We ran DFT-r2SCAN on La4Rh3Ge (Pmm2) and found that its mean net atomic charge of La from Bader analysis is 1.28 e, its mean net atomic charge of Rh from Bader analysis is -1.31 e and its mean net atomic charge of Ge from Bader analysis is -1.18 e.
When Hf5Ge4 (hafnium germanide) (Pnma) is calculated with DFT-r2SCAN, the mean net atomic charge of Hf from Bader analysis is 1.32 e and the mean net atomic charge of Ge from Bader analysis is -1.65 e.
We ran r2SCAN+U on Cs2Cu(CO3)2 (Fdd2) and found that its mean net atomic charge of Cs from Bader analysis is 0.90 e, its mean net atomic charge of Cu from Bader analysis is 1.23 e, its mean net atomic charge of C from Bader analysis is 2.34 e and its mean net atomic charge of O from Bader analysis is -1.29 e.
We ran DFT-r2SCAN on the Ti-Al compound Ti17Al12 (I-43m) and found that its mean net atomic charge of Ti from Bader analysis is 0.70 e and its mean net atomic charge of Al from Bader analysis is -0.99 e.
We ran DFT-r2SCAN on VPt2Au (P4/mmm) and found that its mean net atomic charge of V from Bader analysis is 1.29 e, its mean net atomic charge of Pt from Bader analysis is -0.61 e and its mean net atomic charge of Au from Bader analysis is -0.06 e.
When the La-Ni-Zn compound La5NiZn4 (P4/mmm) is calculated with DFT-r2SCAN, the mean net atomic charge of La from Bader analysis is 1.13 e, the mean net atomic charge of Ni from Bader analysis is -1.33 e and the mean net atomic charge of Zn from Bader analysis is -1.08 e.
We ran DFT-r2SCAN on Rb2NaRuF6 (rubidium sodium ruthenium fluoride) (Fm-3m) and found that its mean net atomic charge of Rb from Bader analysis is 0.91 e, its mean net atomic charge of Na from Bader analysis is 0.91 e, its mean net atomic charge of Ru from Bader analysis is 1.77 e and its mean net atomic charge of F from Bader analysis is -0.75 e.
We ran r2SCAN+rVV10 on ordered Sr0.5Ca1.5Pd (C2/m) and found that its mean net atomic charge of Sr from Bader analysis is 1.15 e, its mean net atomic charge of Ca from Bader analysis is 0.83 e and its mean net atomic charge of Pd from Bader analysis is -1.82 e.
When the Hf-Zr-Mo-Cu compound HfZrMoCu (F-43m) is calculated with DFT-r2SCAN, the mean net atomic charge of Hf from Bader analysis is 1.15 e, the mean net atomic charge of Zr from Bader analysis is 1.23 e, the mean net atomic charge of Mo from Bader analysis is -1.44 e and the mean net atomic charge of Cu from Bader analysis is -0.95 e.
When Ca2Cr2O7 (calcium chromium oxide) (P-1) is calculated with r2SCAN+U, the mean net atomic charge of Ca from Bader analysis is 1.65 e, the mean net atomic charge of Cr from Bader analysis is 2.12 e and the mean net atomic charge of O from Bader analysis is -1.08 e.
When the Mg-In-Ga compound Mg3In2Ga2 (C2/m) is calculated with DFT-r2SCAN, the mean net atomic charge of Mg from Bader analysis is 1.40 e, the mean net atomic charge of In from Bader analysis is -0.64 e and the mean net atomic charge of Ga from Bader analysis is -1.46 e.
We ran DFT-r2SCAN on ZrAuSn2 (P4/mmm) and found that its mean net atomic charge of Zr from Bader analysis is 1.37 e, its mean net atomic charge of Au from Bader analysis is -0.99 e and its mean net atomic charge of Sn from Bader analysis is -0.19 e.